Computed values

TbPd4Au (F-43m)
functional: HSE06
density of states within about 0.2 eV of the Fermi energy: 0.377 states/eV per atom
spin polarisation in the vicinity of the Fermi level: -6.00 %
maximum local spin moment: 5.934 μ_B

tetragonal Ti₅CoZn₄ (P4/mmm)
functional: r2SCAN+rVV10
density of states within about 0.2 eV of the Fermi energy: 0.617 states/eV per atom